Formula & Space group & Case & Method & Remark & Result \\
\hline
an isolated pair of neutral Rb and Hg atoms & - & lowest electronic state found, the interaction energy over the bare nuclei's repulsion & scalar-relativistic r²SCAN & not checked against measurements & Coulomb screening function at an internuclear distance of 2.4 Å 0.000123; Coulomb screening function at an internuclear distance of 2.6 Å 7.1e-05; Coulomb screening function at an internuclear distance of 2.8 Å 3.79e-05; Coulomb screening function at an internuclear distance of 3 Å 1.7e-05; Coulomb screening function at an internuclear distance of 3.25 Å 1.87e-06; Coulomb screening function at an internuclear distance of 3.5 Å -5.67e-06 \\
(100) surface of β-ZrF$_{4}$ & - & ligand transfer F* + CCl4 → Cl* + CFCl3, which hands Cl to a top Zr atom (originally bonded to 6 F), periodic surface cell, 1.54 nm² in area & rev-vdW-DF2//r²SCAN+rVV10 & not checked against measurements & reactant adsorption energy before reaction (negative means binding) -0.35 eV; overall reaction energy, separated reactants to separated products 0.11 eV; reaction energy before product desorption, relative to the separated reactants 0.16 eV; reaction energy of the product desorption step -0.05 eV \\
vapor-phase Sn(SH)$_{4}$ splitting into neutral Sn(SH)$_{3}$ and SH fragments & - & - & B2GP-PLYP-D3(BJ)//ωB97X-D3(BJ) & not checked against measurements & bond dissociation energy at 0 K 2.84 eV \\
amorphous InGaZnO4 (cooled at 3 K/ps) & - & Zn atom (neighbours O at 1.94, 1.99 and 2.01 Å; H at 1.69 Å; nearest metal Zn at 2.88 Å; 1.69 Å from the defect) at interstitial H (charge -1; as H on metal; nearest metals Zn at 1.7 Å, Zn at 1.9 Å, In at 2.2 Å, Ga at 2.7 Å and Ga at 3.1 Å) & LAK on r²SCAN geometries & such values missed their lab check; a learned potential made the glass; usually not the lowest form at this charge; includes a lasting rearrangement of the glass & ⁶⁷Zn C_Q -20.7 MHz; electric-field-gradient (EFG) asymmetry η 0.62 \\
Ta dopant on the Hf site at the 180° (010) domain wall in orthorhombic Pca2_1 Hf$_{0.5}$Zr$_{0.5}$O$_{2}$ & - & defect in charge state +1 at (0, 0, 0) of the nonpolar parent phase's cell, one per 53 Å² of wall, cations ordered in alternate (001) layers, tetragonal pattern conserved, polar layers in registry & PBEsol on r²SCAN+rVV10 geometries & not checked against measurements; uncorrected for its images' field, which can attract the wall & defect binding energy at the domain wall, where positive values favour binding 0.185 eV; abs(E$_{domain}$ 1 − E$_{domain}$ 2) of the defect 0.000 eV \\
amorphous InGaZnO_x (In/Ga/Zn molar ratio 1/2/1) & - & O atom (bonded to 1 In and 2 Ga; 3.18 Å from the defect) at interstitial H (charge -1; as a hydroxyl; nearest metals Zn at 2.3 Å, Zn at 2.4 Å, Ga at 2.5 Å, In at 2.7 Å and In at 3.0 Å) & r2SCAN meta-GGA & not checked against measurements; a learned potential made the glass; metals trap two of the electrons, and in HSE06 such forms are almost never as stable as charge +1; without the cell's charged background, about 0.2 eV higher per unit of positive charge; with the core hole its sign may differ & initial-state contribution to the O 1s binding energy shift from the average over O atoms in the defect-free film 0.09 eV; initial-state O 1s core-level binding energy shift relative to the same atom in the defect-free structure -0.04 eV \\
reaction TiCpCl3(g) + 3 AlH3(N(CH3)3)(g) → TiAl(s) + AlCp(g) + AlCl3(g) + 3 N(CH3)3(g) + 9/2 H2(g) & - & - & rev-vdW-DF2 & this method missed its lab check, putting depositions too far uphill & reaction energy without zero-point or thermal corrections 1.81 eV; free energy of reaction, ΔG$_{r}$, at 200 °C and a partial pressure of 1 bar for each gas -1.71 eV; free energy of reaction, ΔG$_{r}$, at 300 °C and a partial pressure of 1 bar for each gas -2.38 eV; free energy of reaction, ΔG$_{r}$, at 400 °C and a partial pressure of 1 bar for each gas -3.05 eV \\
perovskite SrHfO3 with 2 Sc for Hf and 1 O vacancy in 8 formula units & - & lowest arrangement found, stress-free, space group Pm & r²SCAN+rVV10 & not checked against measurements & Hf-site ECoN 6; maximum displacement d$_{max}$ of Hf from its ideal site 0.04 angstrom; mean distance between scandium and its coordinating neighbours 2.030 angstrom; smallest nearest-neighbor distance around Sc 1.928 angstrom; Sc-site ECoN 4.9; maximum displacement d$_{max}$ of Sc from its ideal site 0.15 angstrom \\
dipolar dissociation (DD) channel e⁻ + TaCl$_{4}$(OSiH$_{3}$) → [SiH$_{3}$O]⁻ + [TaCl$_{4}$]⁺ + e⁻ (gas phase) & - & - & r²SCAN-D4//ωB97X-D3(BJ) & not checked against measurements & thermochemical onset at 0 K 8.60 eV \\
o-HfO$_{2}$ (Pca2₁, polar) & - & (011)-oriented film, 0% biaxial strain & r²SCAN+rVV10 & - & cell volume per cation 33.10 Å^3; ⟨δ$_{polar}$⟩ of the anions from fluorite sites 0.287 angstrom; σ$_{∥}$ (mean in-plane stress, tensile positive) 0.0 GPa \\
gaseous TaH2F2⁺ & - & cation of: difluorodihydridotantalum & ωB97M-V//ωB97X-D3(BJ) & - & ground-state multiplicity 1 \\
perovskite-type KTaO$_{3}$ & - & coherently strained (001) film, biaxial ε$_{∥}$ = -2%, P4mm symmetry, referred to pseudocubic axes with b ≥ a & DFT (PBEsol) & the same calculation in PBEsol on the r2SCAN+rVV10 structure missed its lab check & a-axis high-frequency permittivity ε$_{∞}$ 5.28; ε$_{∞}$ along b 5.28; electronic (ion-clamped) permittivity along c 4.86 \\
reaction Mo((CH3)3CN)2(N(CH3)2)2* → Mo((CH3)3CN)2(N(CH3)2)* + N(CH3)2* on Mo/N-terminated β-Mo2N(001) & - & - & rev-vdW-DF2 & this method puts whole depositions too far uphill; the program warned about an electronic state & surface reaction energy ΔE, each adsorbate in its own cell -0.13 eV \\
product complex of the gas-phase ligand exchange SiHCl3 + Al(N(CH3)2)3 → SiCl3N(CH3)2 + AlH(N(CH3)2)2 & - & multiplicity: singlet & ωB97X-D3(BJ) & - & entropy relative to the separated reactants at 298 K and 1 bar -189.6 J/(mol K); q$_{Hirshfeld}$ (first reactant fragment) 0.01 e \\
gas-phase reaction WHF3 → WF2 + HF & - & - & r²SCAN-D4//PBE0-D3(BJ) & not checked against measurements; spin-orbit coupling is treated only roughly; a ground state's spin is unsure & molar enthalpy of reaction, Δ_rH_m, at 298 K 296.0 kJ mol⁻¹ \\
C-type yttrium oxide & - & lithium substituting for yttrium (Li$_{Y}$), 8a site, 6-fold coordinated by O, average neighbour distance 2.28 Å, with elemental reservoirs & HSE06 hybrid DFT & a hybrid suits this metal reservoir poorly; not checked against measurements & formation energy with the Fermi level at midgap 6.53 eV; preferred defect charge q with the electron chemical potential at mid-gap -2 e; E$_{f}$(q = -2, E$_{F}$ = E$_{VBM}$) 12.19 eV \\
Cl$_{2}$ adsorbed on the clean α-Al$_{2}$O$_{3}$(0001) surface & - & intact molecule, surface coverage 0.73 nm^-2 & r²SCAN+rVV10 & at best metastable, as a reacted form is lower in r2SCAN+rVV10 & net atoms-in-molecules (Bader) charge on the adsorbate -0.17 e; vacuum level shift ΔE$_{vac}$ due to adsorption 0.01 eV \\
ruthenium (Ru) & P6$_{3}$/mmc & suspended 1.21 nm diameter [2-1-10]-oriented nanowire, 23 atoms per period & PBEsol on rescaled r²SCAN geometries & functionals differ widely on its moments; its moments gain little, and may vanish with more k-points & max. site magnetic moment 0.00 μB \\
gaseous Ir(CO)(CNMe) & - & name: carbonyl(methyl isocyanide)iridium & binary-encounter-Bethe (BEB) theory on Hartree-Fock orbitals with an ωB97M-V threshold & not checked against measurements; Hartree-Fock's electronic state may differ from DFT's & total EI cross section (8 eV) 0.0952 Å²; total EI cross section (10 eV) 0.698 Å²; total EI cross section (12 eV) 1.81 Å²; total EI cross section (15 eV) 3.41 Å²; total EI cross section (20 eV) 6.23 Å²; total EI cross section (30 eV) 10.7 Å² \\
180° polarization domain wall on (10-10) in wurtzite-structure Al$_{0.750}$Ga$_{0.250}$N & - & IDB* zigzag inversion boundary, a single random decoration of 216 lattice sites & PBEsol on r²SCAN+rVV10 geometries & not checked against measurements & E$_{DW}$ 273 mJ/m²; mean domain-wall motion barrier (rigid planar wall, one step) 519 mJ/m² \\
amorphous In-Zn oxide (In:Zn = 1:5) & - & Zn atom (bonded to 4 O; 3.65 Å from the defect) at an O vacancy (charge 0; the missing O was bonded to 1 In and 4 Zn; nearest metals Zn at 1.7 Å, Zn at 1.7 Å, In at 2.3 Å, Zn at 2.3 Å and Zn at 2.4 Å) & LAK on r²SCAN geometries & such values missed their lab check; a learned potential made the glass; it may ionize in a larger cell & ⁶⁷Zn C_Q -20.1 MHz \\
amorphous In-Ga-Zn oxide (In:Ga:Zn = 4:2:3) & - & Zn atom (bonded to 4 O at 1.91 to 2.13 Å), defect-free, quenched sample 2 & r²SCAN with semicore states & such values missed their lab check; a learned potential made the glass & ⁶⁷Zn C_Q 33.7 MHz \\
Σ59 (7-13)[11-2] symmetric tilt grain boundary in bcc W & - & - & r2SCAN meta-GGA & - & distance from the centre of the largest interstitial void to the nearest atomic nucleus 2.30 angstrom \\
α-gallium nitride & - & silver substituting for gallium (Ag$_{Ga}$) & HSE06 hybrid DFT & - & emission linewidth at 300 K for electron capture by the -1 charge state 0.43 eV \\
CH$_{3}$C(CH$_{3}$)N* + O* → CH$_{3}$C(CH$_{2}$)N* + OH* on Mo(110) & - & - & rev-vdW-DF2 & this method missed its lab check & E$_{TS}$ − E$_{IS}$, with the reactants adsorbed separately as the initial state 1.28 eV \\
ordered In$_{0.75}$Al$_{0.25}$As & P-43m & magnesium substituting for aluminum (Mg$_{Al}$), ordered structure, atoms exchanged with the bulk elements & r²SCAN+rVV10 with HSE06 band edges & not checked against measurements & formation energy with the Fermi level at midgap 0.33 eV; preferred defect charge q with the electron chemical potential at mid-gap -1 e \\
Ti(N(CH3)2)2(CH3)Cl adsorbed on Al-terminated Al3Ti(110) & - & - & rev-vdW-DF2 & - & net QTAIM charge on the adsorbate -1.70 e; ΔΦ upon adsorption (1 adsorbate per 1.4 nm²) -0.59 eV; wavenumber of the stiffest harmonic adsorbate mode 3043 cm⁻¹ \\
amorphous InGaZnO_x (In/Ga/Zn molar ratio 5/1/6) & - & O atom (bonded to 1 In and 2 Zn at 1.97 to 2.09 Å), quenched sample no. 3, free of defects & LAK on r²SCAN geometries & such values missed their lab check; a learned potential made the glass; the sign means little, as η is near 1 & C_Q(¹⁷O) 2.33 MHz \\
4H-SiC & P63mc & B on Si's site next to a vacancy of C, 4H polytype, charge 0, spin 1/2, on the hexagonal site of C and the quasi-cubic site of Si, about Cs symmetry, nucleus: B with 3 C at 1.63 to 1.64 Å, part of the defect, 3.54 Å from the atom with the most spin & HSE06 hybrid DFT & in a test radical the isotropic part was over 25% off the all-electron value & boron-11 hyperfine tensor eigenvalue closest to zero 0.17 MHz; ¹¹B principal hyperfine component A$_{2}$ (intermediate in magnitude) -1.14 MHz; boron-11 HFC principal value (largest in magnitude) -1.39 MHz; core spin-polarisation contribution to the ¹¹B Fermi contact term -0.04 MHz \\
α-quartz SiO2(0001) with 9.7 geminal silanols per nm² & - & F atom (bonded to Si of the surface) of reacted F2 (split into FHO (with OH from the slab, with no bond to the surface) and F (on Si)), coverage 0.70 per nm² & HSE06 ΔSCF on r²SCAN+rVV10 geometries & not checked against measurements; other products may be lower & F 1s XPS chemical shift referenced to the F-bonded F atom of gas-phase F$_{2}$ -4.17 eV \\
Ge(100)-(2×1), with one H on each dimer atom & - & band of the rock of CH3 bonded to N (mixed with the rock of CH3 bonded to C; the lower in wavenumber of 2 such; 4 modes per cell) at the reacting site after the step Ge-H* + Hf(NEtMe)4 → Ge-Hf(NEtMe)3* + HNEtMe, 1.3 nm² cell & r²SCAN+rVV10 & not checked against measurements; this method's intensities are noisy on Si and Ge, and weak ones by twofold or more; the product may have lower forms & IR intensity per cell with the field normal to the surface 1.3 km/mol \\
the transition state of the gas-phase silylation RhCl(CO)2 + SiH2Cl2 → Rh(SiHCl2)(CO)2 + HCl & - & singlet path, step 1 of 2 & ωB97X-D3(BJ) & - & imag. freq. (abs. value) 43 cm⁻¹; r(Rh–H) for the extra bond linking the two reactants 1.75 angstrom; Rh-H Mayer bond order (extra bond between the reactants) 0.29; q$_{Hirshfeld}$ (first reactant fragment) -0.09 e \\